DFT results

At the DFT-r2SCAN level, the 121Sb Mössbauer effect in monoclinic RuSbP [P2_1/c, #14] shows an isomeric shift of Sb referred to InSb of -1.00 mm/s, an e²qQ for Sb of -9.58 mm/s, a Vzz at the Sb nucleus of 21.9 ×10²¹ V/m² and a quadrupole asymmetry parameter for antimony of 0.81.